Crystal & Symmetry & Theory & Energy of mixing from Rb4Br3I and Cs4Br3I in the Cmmm structure [meV/atom] \\
\hline
CsRb3Br3I & Amm2 & AM05 & 4.764 \\